Calculated properties

[HSE06 hybrid DFT] zinc-blende indium phosphide (F4̄3m, cubic), Hᵢ: distance from the H atom to its nearest neighbour, P (charge +1) = 1.42 Å, distance from the H atom to its nearest neighbour, In (charge -1) = 2.10 Å